Calculated properties

Compound; Symmetry; Theory; Result
Sc4Pd2Ag; R-3m; r2SCAN; "interband ε2 at 0.5 eV 89; interband ε2 at 0.75 eV 53; interband ε2 at 1 eV 29; interband ε2 at 1.25 eV 18; interband ε2 at 1.5 eV 11; interband ε2 at 2 eV 9.4"
NiRh3Ga2; P4/mmm; r2SCAN; "absolute value of the nuclear quadrupole coupling constant of gallium 3.40 MHz; highest Ga NQR frequency 1.70 MHz"
ZnGa4Al4; I4/mmm; r2SCAN; "orbital-resolved DOS at EF for Zn 3d (eV⁻¹ per Zn atom) 0.016; orbital-resolved DOS at EF for Ga 4s (eV⁻¹ per Ga atom) 0.13; orbital-resolved DOS at EF for Ga 4p (eV⁻¹ per Ga atom) 0.25; orbital-resolved DOS at EF for Al 3p (eV⁻¹ per Al atom) 0.22"
TeS; P212121; r2SCAN+rVV10; "E_above_hull 95 meV/atom; cohesive energy (E_coh) 2.70 eV atom⁻¹; density ρ 4.11 g/cm³; ΔHf (incl. SOC) 0.097 eV atom⁻¹"
La3Pd3Au2; P-62m; r2SCAN; "volume-normalized absorption cross section of a small nanosphere in water (400–700 nm) 17 μm²/μm³; volume-normalized absorption cross section of a small nanosphere in water (700–1350 nm) 8.1 μm²/μm³"
calcium stannate (CaSnO3); P21/c; r2SCAN shifted to the HSE06 gap; "refractive index n for 589 nm light polarised at 21° to the c axis 1.89; refractive index at 589 nm for light polarized along b 1.93; refractive index for 589 nm light polarised at an angle of 15° to the a-axis 1.94"
Pd9Au2Bi; P4/mmm; r2SCAN; "reflectivity (450 nm) 58 %; reflectivity (550 nm) 62 %; reflectivity (633 nm) 65 %; reflectivity (650 nm) 66 %"
MnInAlF6; P312; r2SCAN+U; average volume per atom 16.0 Å3/atom
Ca2Pd3ZnSn4; P-4m2; r2SCAN; ΔHf -0.61 eV atom⁻¹
Bi8Te9; R-3m; r2SCAN+rVV10; "mean Bader charge on bismuth atoms 0.59 e; mean Bader charge on tellurium atoms -0.52 e"
LaHfPd4Al2; P-6m2; r2SCAN; average volume per atom 18.7 Å3/atom
Hf2Co3Cu4; Fmmm; r2SCAN; N(EF) 0.53 per eV per atom
RbPaVO5; C2/c; HSE06; theoretical E_gap 2.23 eV
Au7InAl2; I4/mmm; r2SCAN; "unscreened free-electron (Drude) plasma energy 6.91 eV; minimum unscreened plasma energy over polarizations 4.77 eV; localized surface plasmon resonance quality factor −ε1/ε2 at 633 nm 1.7; opaque-surface solar absorptance α_sol 18 %; visible light transmission (VLT) through a 10 nm film 28 %; energy width ΔE of the hyperbolic window 0.00 eV"
Ca2LaIn3; Cmmm; r2SCAN; "elastic constant C44 38.2 GPa; elastic constant C55 39.5 GPa; elastic constant C66 9.8 GPa"
Tl2Mg3Cl8; C2/m; r2SCAN+rVV10; "m*_DOS (electrons) 4.4 mₑ; effective density of states for electrons at T = 300 K 2.3e+20 per cm³; energy offset of the second conduction band from the first 0.04 eV; hole eff. mass 1.2 mₑ; valence-band density-of-states effective mass 2.1 mₑ; effective density of states in the valence band at 300 K 7.7e+19 per cm³"